Within ωB97X-D3(BJ), the post-reaction complex for the gas-phase ligand metathesis RhCl3 + SiH2Cl2 → RhHCl2 + SiHCl3 (singlet) is found to have a Si-Cl distance (bond that the reaction forms) of 2.08 Å and a Si-Cl Mayer bond order (bond that the reaction forms) of 1.02.

An O atom (bonded to 3 Ga at 1.83 to 1.95 Å) (the 3rd highest in coupling of 3 such) in amorphous ternary oxide containing gallium and zinc in a mole ratio of 5 to 1 (defect-free, quenched sample 4) was studied in DFT (r2SCAN) (remark: such values missed their lab check; a learned potential made the glass), where its quadrupole coupling C_Q of ¹⁷O equals 3.99 MHz and its field-gradient asymmetry η equals 0.88.

Within DFT (r2SCAN), a Ga atom (bonded to 4 O at 1.80 to 1.91 Å) in amorphous ternary oxide containing gallium and zinc in a mole ratio of 1 to 2 (defect-free, quenched sample 7) (remark: such values missed their lab check; a learned potential made the glass) is found to have a quadrupole coupling C_Q of ⁷¹Ga of 17.8 MHz and a field-gradient asymmetry η of 0.23.

SiH3SiH2 adsorbed on Ru/Si-terminated CsCl-type RuSi(110) precovered with 16.5 Ru per nm² (0.97 nm² cell) was studied in rev-vdW-DF2 (remark: this method missed its lab check on clean surfaces; the program warned about an electronic state; an adsorbed state may be short-lived; a bond is so stretched that an adsorbate may be little more than its pieces), where its change in adsorption energy from the clean surface (positive if weaker) equals 0.05 eV.

Cu(Me-amd) + H → Cu(CH3NC(CH3)NCH2) + H2 in the gas phase (Me-amd: N,N'-dimethylacetamidinate) was studied in r2SCAN-D4//ωB97X-D3(BJ) (remark: the same calculation in ωB97M-V missed its lab check on transition metals' reaction enthalpies), where its reaction enthalpy at 298 K equals -139.5 kJ/mol.

Within DFT (r2SCAN), Pd on Sc's site in ScAl7N8 (Cm) (an ordered alloy) is found to have a distance from the Pd atom to its nearest neighbour, N (charge -1) of 2.13 Å, a displacement of the Pd atom from the lattice site (charge -1) of 0.10 Å, a distance from the Pd atom to its nearest neighbour, N (charge -2) of 2.13 Å, a displacement of the Pd atom from the lattice site (charge -2) of 0.43 Å, a distance from the Pd atom to its nearest neighbour, N (charge -3) of 2.15 Å and a displacement of the Pd atom from the lattice site (charge -3) of 0.51 Å.

Within transition-state theory with Eckart tunneling on ωB97M-V//ωB97X-D3(BJ), the gas-phase protolysis Nb((CH3)3CN)(N(CH3)2)3 + CH3CH(CH3)OH → Nb(CH3CH(CH3)O)((CH3)3CN)(N(CH3)2)2 + HN(CH3)2 (remark: this method missed its lab check on rates; overstated, as the saddle lies below the reactants) is found to have a log10 of the reaction probability per collision (100 °C, high-pressure limit) of -3.2, a log10 of the reaction probability per collision (200 °C, high-pressure limit) of -4.0, a log10 of the reaction probability per collision (300 °C, high-pressure limit) of -4.5 and a log10 of the reaction probability per collision (400 °C, high-pressure limit) of -4.8.

Within r2SCAN+rVV10, perovskite PbTiO3 with 2 Zr for Ti in 8 formula units (one quasi-random cell, stress-free, space group P4mm) (remark: not checked against measurements; functionals give different forms of the perovskite cell) is found to have a largest displacement of O from its ideal site of 0.16 Å.

Within DFT (r2SCAN), Pd transport along the coincidence interface of Rh(111) with α-Al2O3(0001), Al-terminated (matched at 3:1 surface cells, rotated by 30°, Al2O3 strained by -2.2% and -2.2%) (remark: this method missed its lab check; an idealized interface; the cell's two interfaces act on each other across the thin layer) is found to have a segregation energy from its most stable site in bulk Rh (negative if bound) of -0.19 eV.

Within r2SCAN+rVV10, a Mo atom (bonded to 6 F, and to P of the surface) of intact adsorbed MoF6 on InP(110) (clean surface) (coverage 0.68 per nm²) is found to have a shortest bond length Mo-F of 1.85 Å, a longest bond length Mo-F of 1.96 Å, a bond length Mo-P (to the surface) of 2.72 Å and a height above the adsorbate-free surface's top heavy atom of 1.9 Å.

Within transition-state theory with Eckart tunneling on PBE0-D3(BJ)//ωB97X-D3(BJ), the reaction of Ta(CH3)3ClI with HI to form Ta(CH3)3I2 and HCl in the gas phase (remark: the same calculation in ωB97M-V missed its lab check on rates) is found to have a log10 of the rate constant in cm³ molecule⁻¹ s⁻¹ (100 °C, high-pressure limit) of -21.4, a log10 of the rate constant in cm³ molecule⁻¹ s⁻¹ (200 °C, high-pressure limit) of -19.8, a log10 of the rate constant in cm³ molecule⁻¹ s⁻¹ (300 °C, high-pressure limit) of -18.7 and a log10 of the rate constant in cm³ molecule⁻¹ s⁻¹ (400 °C, high-pressure limit) of -17.9.

An O atom (bonded to 1 In and 2 Ga; 3.15 Å from the defect) at an O vacancy (charge +2; the missing O was bonded to 3 Ga; nearest metals Ga at 2.2 Å, Ga at 2.5 Å, Ga at 2.6 Å, Ga at 2.8 Å and Ga at 3.1 Å) in amorphous ternary oxide containing indium and gallium in a mole ratio of 2 to 1 was studied in HSE06 on r2SCAN geometries (remark: such values missed their lab check; a learned potential made the glass; the structure isn't a minimum in HSE06), where its quadrupole coupling C_Q of ¹⁷O equals 4.52 MHz.